According to DFT-r2SCAN, the (110) face of face-centered cubic Ti (5.7 Å thick) has a density of states within about 0.2 eV of the Fermi level of 1.370 states/eV per atom.

According to DFT-PBEsol, the (100) face of Pt2 Si1 (I4/mmm) (3.9 Å thick) (remark: doubtful) has a density of states within about 0.2 eV of the Fermi level of 0.424 states/eV per atom.